DFT results

With DD-PBE0 on HSE06 geometries, we obtain for Ga_In-Al_In in c-In2O3 (charge +1, spin 1/2, on the In site with 6 O at a mean 2.18 Å and the In site with 6 O at a mean 2.19 Å, about C1 symmetry, nucleus: In with 6 O at 2.12 to 2.35 Å, 2.35 Å from the atom with the most spin) (remark: the isotropic part lacks core polarization) an isotropic hyperfine coupling constant a_iso for ¹¹⁵In of -35.6 MHz and a ¹¹⁵In anisotropic HF coupling A_aniso (A∥ = A_iso + 2A_aniso) of -2.05 MHz.